At the r2SCAN+rVV10 level, an antipolar o-ZrO₂ (011) film (Pbca, freestanding, 5 cation layers thick) (orientation given in the axes of a 10.1 × 5.3 × 5.1 Å cell, both faces clean) (remark: not checked against measurements) shows a surface stress f along the 7.32 Å cell axis (f > 0 for tension) of 5.73 N/m, a surface stress τ transverse to the 7.32 Å unit-cell edge (τ > 0 tensile) of -0.78 N/m and a shear surface stress along the 7.32 Å cell edge (absolute value) of 0.02 N/m.